{"formula": "Ti(OMe)4 adsorbed on bare Ir(111)", "case": "coverage 0.98 per nm², intact", "xc": "vdW-DF2", "remark": "the same calculation in r2SCAN+rVV10 missed its lab check; counts from the monomer, though the vapour can be largely dimers", "energy of adsorption, negative when adsorption is favorable [eV]": -1.12}
{"formula": "O vacancy with added H near the interface of SiO2 on the polar faces of GaN", "case": "interface 1 between GaN (Ga face, (0001)) and amorphous SiO₂, 0.7 Å into the SiO₂", "xc": "TASK", "remark": "one site in one model; includes a wider rearrangement of the stack; the same calculation in HSE06 missed its lab check", "thermodynamic charge-state transition energy (+1/-1) from the valence band top of GaN [eV]": 2.10}
{"formula": "hydroxylated ZrO₂(-111) in the monoclinic phase, with 4.5 bridging OH/nm²", "case": "reaction [C2H3O2]* + MoO2Cl2 → Cl* + [C2H3O2]MoO2Cl* at a full inhibitor layer of acetic acid (bound by AcOH + OH* → C2H3O2* + H2O; 4.5 per nm²), less one molecule per cell,, A = 1.33 nm², P = 10 Pa", "xc": "transition-state theory on HSE06-D3(BJ)//r²SCAN+rVV10", "remark": "not checked against measurements; from a constrained structure, not a true saddle; the constraint may raise the top; with estimated vibrations", "log10 k_fwd (k_fwd in s⁻¹, adsorbed reactant) at 400 °C": -0.1}
{"formula": "amorphous InGaO_x (In/Ga = 1/1)", "case": "In atom (bonded to 5 O; to 6 O without the defect; 3.88 Å from the defect) at interstitial H (charge -1; as H on metal; nearest metals Ga at 1.7 Å, In at 2.0 Å, In at 2.7 Å, Ga at 3.0 Å and In at 3.6 Å)", "xc": "r2SCAN meta-GGA", "remark": "not checked against measurements; a learned potential made the glass; usually not the lowest form at this charge; without the cell's charged background, about 0.2 eV higher per unit of positive charge; with the core hole its sign may differ", "initial-state In 1s binding energy relative to the average for indium in the defect-free film [eV]": -0.07, "initial-state ΔBE(In 1s) vs. the same atom without the defect [eV]": 0.10}
{"formula": "hexagonal lanthana", "case": "C_O, charge -1, spin 1/2, on the O site with 6 La at a mean 2.73 Å, about D3d symmetry, nucleus: La with 6 O at 2.39 to 2.78 Å and 1 C at 2.73 Å, 2.73 Å from the atom with the most spin, mean of 6 alike", "xc": "DD-PBE0 on HSE06 geometries", "Voronoi spin population of the atom [electrons]": 0.021}
{"formula": "ZrO₂, antipolar o-phase (Pbca), Al on 6.25% of cation sites, 1.56% of O sites vacant for charge compensation and another 1.56% of O sites vacant without compensation", "case": "zero pressure, one Zr₃₀Al₂O₆₂ SQS", "xc": "r2SCAN meta-GGA", "remark": "not checked against measurements", "calculated band-gap energy (counting any defect levels) [eV]": 1.65}
{"formula": "chlorine-on-oxygen substitutional defect in amorphous indium-gallium-zinc oxide (In:Ga:Zn molar ratio of 10:1:1)", "case": "O site, original bond lengths 1.84 Å (Ga), 2.04 Å (In), 2.14 Å (In), Fermi energy at the CBM, relative to ½Cl₂ and ½O₂", "xc": "HISS", "remark": "a learned potential made the glass; not checked against measurements; one site in one model; includes a lasting rearrangement of the glass", "E_f (q = +1) [eV]": 1.96}
{"formula": "gaseous Mo(CO)2(CNMe)⁺", "case": "cation of: dicarbonyl(methyl isocyanide)molybdenum", "xc": "ωB97M-V//ωB97X-D3(BJ)", "remark": "a ground state's spin is unsure", "ground-state multiplicity": 2}
{"formula": "clean Mo(110) surface", "case": "reaction Ta(NtBu)(NMe2)3 → C10H26N4Ta* + H* (by C-H scission; Ta(NtBu)(NMe2)3 = (tert-butylimido)tris(dimethylamido)tantalum), 1.12 nm² periodic slab model", "xc": "optB88-vdW//r²SCAN+rVV10", "remark": "r2SCAN+rVV10 missed its lab check on barriers; crowded by its periodic images", "activation energy from the adsorbed state [eV]": 0.85, "ΔE_TS (vs. separated reactants) [eV]": -2.85}
{"formula": "OH-covered a-SiO₂ with 4.1 OH nm⁻²", "case": "reaction O-H* + SiMe3(OMe) → O-SiMe3* + MeOH (first ligand exchange), 1.45 nm² simulation cell", "xc": "ωB97M-V//r²SCAN+rVV10 with a CCSD(T) cluster correction", "remark": "not checked against measurements; one patch of a glass that a learned potential made", "reactant adsorption energy (negative if bound) [eV]": -1.09, "overall reaction energy, from separated reactants to separated products [eV]": -0.51, "reaction energy from separated reactants to adsorbed products, before desorption [eV]": -0.88, "energy needed to release the adsorbed product into the gas phase [eV]": 0.37}
{"formula": "amorphous InZnO_x (In/Zn = 1/1)", "case": "O atom (neighbours Zn at 1.93 Å (which has 5 O), Zn at 1.94 Å (4 O), In at 2.17 Å (5 O), In at 2.30 Å (4 O); 3.43 Å from the defect) at an O vacancy (charge +1; the missing O was bonded to 2 In and 1 Zn; nearest metals In at 2.0 Å, Zn at 2.1 Å, In at 2.3 Å, In at 3.1 Å and Zn at 3.8 Å)", "xc": "LAK on r²SCAN geometries", "remark": "not checked against measurements; a learned potential made the glass; it may ionize in a larger cell; this form is never the stable one in HSE06", "¹⁷O isotropic hyperfine coupling constant [MHz]": -53.5, "¹⁷O hyperfine coupling A_xx (smallest-magnitude principal value) [MHz]": -44.9, "intermediate-magnitude principal component of the oxygen-17 hyperfine interaction [MHz]": -45.1, "largest-magnitude ¹⁷O A-tensor principal component [MHz]": -70.4}
{"formula": "reaction CH₃N(C)CH₂CHCH₂* + O* → CH₃N(C)CH₂CCH₂* + OH* on the Ni(111) surface", "xc": "optB88-vdW//rev-vdW-DF2", "remark": "not checked against measurements", "reaction energy at infinite separation of the adsorbed species [eV]": 0.39}
{"formula": "polar orthorhombic (Pca21) HfO2 with Gd on 3.12% of the cation sites and Ta on 3.12% of the cation sites", "case": "stress-free, one quasi-random Hf30GdTaO64 cell", "xc": "DFT-LDA", "remark": "not checked against measurements", "tr(ε_∞)/3": 5.18}
{"formula": "gas-phase ion-pair formation e⁻ + c-C4H7F → C4H6F⁺ (SMILES F[C]1CCC1) + H⁻ + e⁻", "case": "parent molecule: fluorocyclobutane", "xc": "ωB97M-V//ωB97X-D3(BJ)", "remark": "not checked against measurements", "minimum energy thermochemically required for the reaction at 0 K [eV]": 10.43}
{"formula": "bond scission of adsorbed CH₃NH₂ that gives CH₂NH₂* and H* on ruthenium (0001)", "xc": "harmonic transition-state theory on RPBE//rev-vdW-DF2", "log10 k_fwd (s⁻¹) at 200 °C": 4.0, "log10 k_fwd (s⁻¹) at 300 °C": 5.4, "log10 k_fwd (s⁻¹) at 400 °C": 6.4, "lg(k_rev/s⁻¹) at 300 °C, site-normalised, unit coverages": 6.0, "log10 of the reactive uptake coefficient per gas-surface collision at T = 300 °C": -6.3}
{"formula": "abstraction reaction CrO₂Cl₂ + H → CrO₂Cl + HCl in the gas phase", "xc": "PBE0-D3(BJ)//ωB97X-D3(BJ)", "remark": "the same calculation in ωB97M-V missed its lab check on transition metals' reaction enthalpies", "enthalpy of reaction at 298 K [kJ mol⁻¹]": -143.3}
{"formula": "monoclinic HfO2", "sg": "P21/c", "case": "Mg on Hf's site next to interstitial H, in its lowest form at each charge", "xc": "r2SCAN meta-GGA", "remark": "not checked against measurements", "lowest principal value of the defect elastic dipole, q = -1, Fermi energy at the valence-band maximum (expansion positive) [eV]": -3.1, "elastic dipole P_mid (intermediate eigenvalue, positive for outward expansion of the crystal), charge -1, E_F = VBM [eV]": -0.1, "highest principal component of the elastic dipole tensor, P_max (charge state -1, Fermi level at the valence band maximum, positive for expansion of the host) [eV]": 5.8}
{"formula": "4H-silicon carbide", "case": "Ca_Si, 4H polytype, quasicubic silicon site, -2 charge state, without phonon-electron scattering, orientational average", "xc": "r²SCAN + T-matrix and Boltzmann transport", "remark": "this method missed its lab check on dopants that give free carriers; the defect's scattering is probably a little low", "300 K lattice thermal conductivity at a defect density of 1E17 cm-3 [W m⁻¹ K⁻¹]": 426, "phononic thermal conductivity at 300 K with 1 × 10¹⁸ defects per cubic centimeter [W m⁻¹ K⁻¹]": 407, "k_L (300 K, defect conc. 1e19 cm⁻³) [W m⁻¹ K⁻¹]": 327, "κ_L at 300 K with 1 × 10²⁰ defects/cm³ [W m⁻¹ K⁻¹]": 185}
{"formula": "aniline adsorbed on bare Ta(110)", "case": "coverage 0.81 per nm², intact", "xc": "r²SCAN+rVV10", "surface preparation energy (distortion to the adsorption geometry) [eV]": 0.53, "adsorbate distortion energy [eV]": 0.71, "adsorbate-slab interaction energy, excluding deformation energies [eV]": -5.16, "E_c^nl contribution to E_ads [eV]": -0.78}
{"formula": "rhodium aluminide", "sg": "Pm-3m", "case": "Ge substituting for Rh at the (110) antiphase boundary, R = 1/2[1-11], after in-plane sliding away from the ideal structure", "xc": "r2SCAN meta-GGA", "germanium Bader net charge at the nearest site to the fault plane [e]": -0.91, "nearest-neighbour distance of Ge at the site closest to the fault plane [Å]": 2.58, "Bader charge on Ge in the bulk-like region far from the fault [e]": -1.09, "shortest interatomic distance to Ge at a site far from the fault [Å]": 2.638, "ΔV_rel at a site remote from the fault plane [Å³]": 5.6}
{"formula": "clean Si(001)-2×1, strained by +3.0% in its plane", "case": "reaction Sb (adatom) + Si (top layer) → Sb (top layer) + Si (adatom) (incorporation of an adatom), 2.51 nm² cell", "xc": "RPBE//r²SCAN+rVV10", "remark": "not checked against measurements; a bare dimer is flat rather than buckled in some state; on this stretched face a flat dimer may be lower", "incorporation energy (negative if favourable) [eV]": -0.06}
{"formula": "hexagonal boron nitride", "case": "V_B, at the measured lattice, charge -2, spin 1/2, about Cs symmetry, nucleus: B with 3 N at 1.40 to 1.49 Å, 1.4 Å from the atom with the most spin, mean of 2 alike", "xc": "HSE06 hybrid DFT", "remark": "in a test radical the isotropic part was over 25% off the all-electron value", "principal ¹¹B hyperfine coupling constant of smallest magnitude [MHz]": 3.49, "intermediate-magnitude principal value of the ¹¹B hyperfine tensor [MHz]": 5.91, "principal ¹¹B hyperfine coupling constant with the largest absolute value [MHz]": 19.9, "part of the ¹¹B hyperfine constant a_iso due to core-electron spin polarization [MHz]": 0.21}
{"formula": "Pca2₁ Hf₀.₅Zr₀.₅O₂ with 18.8% Ge on the cation sites", "case": "zero stress, one Hf₁₃Zr₁₃Ge₆O₆₄ SQS supercell, coherent switching, oxygen moving across the cation planes, Pbcm pathway", "xc": "GGA-PBEsol", "remark": "not checked against measurements; the polar phase is strongly distorted", "activation barrier for ferroelectric switching [meV per formula unit]": 181.9, "energy of the switched state referenced to the as-built state, dopants staying on the same sites [meV per formula unit]": -13.5, "½ΔP on switching, c-axis component [μC/cm2]": 96.3}
{"formula": "vacancy-compensated Mg-doped Hf₀.₅Zr₀.₅O₂ (monoclinic, P21/c) with 3.12% Mg on cation sites and 1.56% vacancies on O sites", "case": "ε_xx = ε_yy = +2% referred to the polar phase's (001) plane, this phase's own lowest-energy orientation, one SQS realization, Zr₁₆Hf₁₅MgO₆₃", "xc": "r²SCAN+rVV10", "ECN of Mg": 5.7, "mean interatomic distance from Mg to its bonded neighbors [Å]": 2.119, "ECN of Hf": 6.6, "mean interatomic distance from Hf to its bonded neighbors [Å]": 2.123, "ECN of Zr": 6.6, "mean interatomic distance from Zr to its bonded neighbors [Å]": 2.135}
{"formula": "isolated system of one neutral carbon atom and one neutral vanadium atom", "case": "lowest state found, E(AB) − E(A) − E(B)", "xc": "scalar-relativistic LDA", "remark": "not checked against measurements", "pair potential V(r) at r = 0.35 Å [eV]": 851.2, "pair potential V(r) at r = 0.4 Å [eV]": 611.8, "pair potential V(r) at r = 0.45 Å [eV]": 452.5, "pair potential V(r) at r = 0.5 Å [eV]": 338.0, "pair potential V(r) at r = 0.6 Å [eV]": 185.0, "pair potential V(r) at r = 0.7 Å [eV]": 99.36}
{"formula": "SrIr₂B₂", "sg": "Fddd", "case": "structure optimized with r2SCAN, axes chosen so that c > b > a", "xc": "LAK + Boltzmann transport with a constant relaxation time", "remark": "the same calculation in r2SCAN missed its lab check on Hall coefficients for a constant mean free path; the mean Hall coefficient's sign depends on the scattering that is assumed; so anisotropic that a polycrystal's value can lie far from the mean", "ordinary low-field Hall coefficient R_H for B ∥ a at 295 K (negative for electrons) [×10⁻¹⁰ m³/C]": 13.7, "low-field Hall coefficient R_0 for H ∥ b at T = 295 K [×10⁻¹⁰ m³/C]": -1.50, "ordinary weak-field Hall coefficient at 295 K with the field along the c axis (negative for electron-like carriers) [×10⁻¹⁰ m³/C]": -16.5, "low-field ordinary Hall constant at 295 K, averaged over field directions (positive if hole-like) [×10⁻¹⁰ m³/C]": -1.44}
{"formula": "gas-phase dissociative electron attachment e⁻ + Zn(iPr)2 → Zn(iPr) + iPr⁻", "xc": "PBE0-D3(BJ)//ωB97X-D3(BJ)", "remark": "not checked against measurements", "minimum energy thermochemically required for the reaction at 0 K [eV]": 2.76}
{"formula": "Cu₂O(100) with bridging OH at an areal density of 5.6/nm², standing in for copper's native oxide", "case": "reaction HfCl4 → HfCl3* + Cl* at a full inhibitor layer of butanethiol (bound by BuSH + OH* → C4H9S* + H2O; 5.6 per nm²), less one molecule per cell,, 1.43 nm² periodic slab model", "xc": "HSE06-D3(BJ)//r²SCAN+rVV10", "remark": "not checked against measurements; from a constrained structure, not a true saddle; the top may be a constrained point on the way into the layer", "ΔE_TS (vs. separated reactants) [eV]": 0.31, "shift of the transition-state energy by the inhibitor, inhibited less uninhibited surface, each at its best site [eV]": 1.59}
{"formula": "Y₃Ir", "sg": "Pnma", "case": "structure optimized with r2SCAN, axes chosen so that b > a > c", "xc": "LAK", "Sharvin conductance per unit area through the (001) plane [×10¹⁵ S/m²]": 0.260, "Sharvin conductance per unit area through the (100) plane [×10¹⁵ S/m²]": 0.233, "Sharvin conductance per unit area through the (010) plane [×10¹⁵ S/m²]": 0.240, "Sharvin conductance per unit area through the (110) plane [×10¹⁵ S/m²]": 0.232, "Sharvin conductance per unit area through the (101) plane [×10¹⁵ S/m²]": 0.245, "Sharvin conductance per unit area through the (011) plane [×10¹⁵ S/m²]": 0.255}
{"formula": "Al,Nb-codoped polar orthorhombic HfO₂ (Pca2₁) with 12.5% Al and 12.5% Nb on the cation sites", "case": "zero pressure, one Hf₂₄Al₄Nb₄O₆₄ SQS", "xc": "r²SCAN+rVV10", "ECN of Al": 5.4, "mean interatomic distance from Al to its bonded neighbors [Å]": 1.929, "ECN of Hf": 6.4, "mean interatomic distance from Hf to its bonded neighbors [Å]": 2.110, "ECN of Nb": 5.9, "mean interatomic distance from Nb to its bonded neighbors [Å]": 2.011}
{"formula": "an isolated pair of neutral Na and Fe atoms", "case": "lowest electronic state found, relative to the separate atoms", "xc": "scalar-relativistic Hartree-Fock", "remark": "not checked against measurements", "pair potential V(r) at r = 0.45 Å [eV]": 789.4, "pair potential V(r) at r = 0.5 Å [eV]": 573.4, "pair potential V(r) at r = 0.6 Å [eV]": 328.6, "pair potential V(r) at r = 0.7 Å [eV]": 205.7, "pair potential V(r) at r = 0.8 Å [eV]": 134.8, "pair potential V(r) at r = 0.9 Å [eV]": 88.42}
{"formula": "gas-phase addition of H₂O to VOCl₃ to form V(OH)₂Cl₃", "xc": "transition-state theory with Eckart tunneling on PBE0-D3(BJ)//ωB97X-D3(BJ)", "remark": "not checked against measurements; may be far slower at low pressure", "log10 of the high-pressure-limit rate constant (cm³ molecule⁻¹ s⁻¹) at 100 °C": -30.8, "log10 of the high-pressure-limit rate constant (cm³ molecule⁻¹ s⁻¹) at 200 °C": -27.3, "log10 of the high-pressure-limit rate constant (cm³ molecule⁻¹ s⁻¹) at 300 °C": -24.9, "log10 of the high-pressure-limit rate constant (cm³ molecule⁻¹ s⁻¹) at 400 °C": -23.1}